First-principles data

NEt3 adsorbed on amorphous SiO2 with 4.1 Si-CH3 per nm², adsorbed without dissociation, 0.69/nm² by HSE06-D3//r2SCAN+rVV10 (remark: not checked against measurements; one small patch, and a learned potential made the glass) -> E<sub>ads</sub> (negative for stable adsorption) -0.72 eV
HNMe2 adsorbed on bare Si(100), with buckled dimers (p(2×2)), coverage 0.85 per nm², intact by rev-vdW-DF2//r2SCAN+rVV10 (remark: the same calculation in r2SCAN+rVV10 missed its lab check) -> E<sub>ads</sub> (negative for stable adsorption) -1.83 eV
TiF<sub>4</sub> on an amorphous HfO<sub>2</sub> film surface with [OH] = 6.7 nm⁻², adsorbed without dissociation, 0.84/nm² by ωB97M-V//r2SCAN+rVV10 (remark: not checked against measurements; partly dissociated, with a bond stretched by over 18%; one small patch, and a learned potential made the glass; a bond of the surface opens) -> E<sub>ads</sub> (negative for stable adsorption) -2.51 eV
Pt(MeCp)Me3 adsorbed on hydroxylated α-Al2O3(0001), with 15.3 bridging OH per nm², adsorbed without dissociation, 0.73/nm² by ωB97M-V//r2SCAN+rVV10 (remark: not checked against measurements) -> E<sub>ads</sub> (negative for stable adsorption) -0.84 eV